formula; theory; remark; molar reaction enthalpy Δ_rH at T = 298 K [kJ mol⁻¹]
metathesis reaction RhF₆ + SiH₂Cl₂ → RhHF₅ + SiHCl₂F in the gas phase; r2SCAN-D4//ωB97X-D3(BJ); "not checked against measurements; a species has a lower, rearranged form"; -164.9